Task: estimate the r²SCAN result for the 119Sn Mössbauer spectrum of SnNiCuO₄ [Imma].
Answer: Sn isomer shift δ (vs. CaSnO₃ or SnO₂) 0.33 mm/s, Mössbauer quadrupole splitting of tin -0.82 mm/s, main component Vzz of the EFG tensor at Sn 8.92 ×10²¹ V/m² and asymmetry parameter of the electric field gradient at Sn 0.84

Task: estimate the r2SCAN+rVV10 result for CrAg₂BaSe₄ [I222].
Answer: closest Cr–Se contact distance 2.33 angstrom, closest Ag–Se contact distance 2.57 angstrom and closest Ba–Se contact distance 3.37 angstrom

Task: estimate the r²SCAN result for CuPdIrTi [F4̄3m].
Answer: avg. Bader vol. (Ti) 8.8 Å³, avg. Bader vol. (Ir) 19.8 Å³, avg. Bader vol. (Pd) 16.3 Å³ and avg. Bader vol. (Cu) 11.0 Å³

Task: estimate the r2SCAN+rVV10 result for SnInSbSe [R3m].
Answer: absorptive part of the interband relative permittivity at 0.5 eV 0.05, absorptive part of the interband relative permittivity at 0.75 eV 1.5, absorptive part of the interband relative permittivity at 1 eV 3.5, absorptive part of the interband relative permittivity at 1.25 eV 4.9, absorptive part of the interband relative permittivity at 1.5 eV 7.4 and absorptive part of the interband relative permittivity at 2 eV 9.9

Task: estimate the r²SCAN result for MgRu2Sb [Fm-3m].
Answer: density of states at the Fermi level with spin-orbit coupling 0.36 per eV per atom

Task: estimate the r2SCAN shifted to the HSE06 gap result for OsScBa₂O₆ [Fm3̄m].
Answer: linear absorption coefficient (direct transitions, 589 nm) 0.20 per μm and theoretical maximum power conversion efficiency of a 0.5 μm thick solar cell from direct absorption 7.6 %

Task: estimate the HSE result for YLiNaCl₅ [C2/c].
Answer: theoretical minimum direct energy gap 6.33 eV and theoretical band gap in the presence of spin-orbit coupling 6.32 eV

Q: What does r2SCAN+U shifted to the HSE06 gap give for CrIn₂F₅ [P1̄]?
A: The refractive index n for 589 nm light polarised almost normal to the a–b plane is 2.08, the RI at 589 nm (vibration direction 39° from a) is 2.18 and the n(589 nm) at 30° from the b axis is 2.43.

Q: What does r²SCAN give for Ba8Sr6Ni [R-3]?
A: The formation energy is 0.00 eV atom⁻¹.

Task: estimate the r²SCAN result for Co₈HfSc₃ [R3m].
Answer: shortest Co–Co distance 2.43 angstrom, closest Sc–Co contact distance 2.83 angstrom and closest Hf–Co contact distance 2.84 angstrom

Task: estimate the r²SCAN result for ZnKBP₂O₈ [C2/c].
Answer: electron density-of-states effective mass 0.60 m_0, effective density of states for electrons at T = 300 K 1.2e+19 cm⁻³, energy difference between the first and second conduction bands 1.27 eV, effective mass of a hole (m*h) 8.4 m_0, m*_DOS,h 8.4 m_0 and effective density of states in the valence band at 300 K 6.1e+20 cm⁻³

Task: estimate the r²SCAN result for Pd₂TmGe [Pnma].
Answer: unscreened Drude plasma energy 2.47 eV, minimum principal-axis bare plasma energy ħω_p,min 2.14 eV, lowest plasmon frequency 13.89 eV, solar-weighted absorptance of an optically thick sample 47 %, light transmittance τv of a 10 nm layer 23 % and width of the hyperbolic region 0.00 eV

Q: What does r²SCAN give for Cu₂Sr₄BaN₄ [P4/ncc]?
A: The closest Cu–N contact distance is 1.85 angstrom, the closest Sr–N contact distance is 2.55 angstrom and the closest Ba–N contact distance is 2.94 angstrom.

Task: estimate the r²SCAN result for Ag₃CuMg₄ [P4/mmm].
Answer: DOS at EF 0.30 per eV per atom

Task: estimate the r²SCAN result for MoTa₅ [P4/mmm].
Answer: G-modulus 63.5 GPa, Young's modulus (Y) 173 GPa, Poisson coefficient 0.36, mass density 15.8 g cm⁻³, bulk modulus of elasticity 213 GPa and universal anisotropy factor AU 0.15

Task: estimate the r2SCAN+U shifted to the HSE06 gap result for Mn₂CoSiO₄ [Cm].
Answer: refractive index n (λ → ∞) 2.26, ε_inf 5.09, refractive index at a wavelength of 589 nm 2.47, static electronic birefringence 0.170, birefringence at a wavelength of 589 nm 0.871 and threshold energy for direct absorption of 1 per micrometer 1.69 eV